Calculated properties

Q: What does DD-PBE0 give for interstitial oxygen in amorphous InGaZnO4 (at a site where it rests at charge 0 as a peroxide ion, with O bonded to Ga at 2.04 Å, Zn at 2.16 Å, In at 2.27 Å, and O bonded to Ga at 2.06 Å, Ga at 2.15 Å, In at 2.42 Å) (remark: a learned potential made the glass; not checked against measurements, and a related check on crystals missed; one site in one model)?
A: The (2-/0) charge transition level below the CBM is 1.23 eV and the (2-/0) charge transition level above the VBM is 2.30 eV.